First-principles data

formula  system  theory  remark  result
threefold-coordinated Ge atom with one dangling bond and three Ge neighbours, near the interface between Al₂O₃ and Ge(001)  0.7 Å into the Ge from interface 1, the upper (001) face of Ge against Al2O3, total charge 0, reaction: Ge-H + H2O → Ge-OH + H2  DFT (r2SCAN)  one path at one site in one model; an end point may not be fully relaxed; more than one step, with one saddle converged; not checked against measurements  energy of the transition state relative to the neutral passivated site alone and H2O in the gas 1.37 eV
Si dangling bond backed by three C near the nitrided SiO₂/4H-SiC interface on the polar faces  0.7 Å into the 4H-SiC from interface 1, the Si face, (0001), of 4H-SiC against nitrided SiO2, total charge 0, reaction: Si-F + H2O → Si-OH + HF  HISS  one path at one site in one model; an end point may not be fully relaxed; not checked against measurements  energy of the transition state relative to the neutral passivated site alone and H2O in the gas 1.77 eV; energy of the final state relative to the neutral passivated site alone and H2O in the gas 0.19 eV
SiO2 on Si(001)  Si dangling bond (backed by three Si, a centre of the Pb family) near the interface, 0.9 Å into the Si from interface 1, total charge 0, reaction: Si-F + H2O → Si-OH + HF  RPBE  one path at one site in one model; not checked against measurements  energy of the transition state relative to the neutral passivated site alone and H2O in the gas 1.69 eV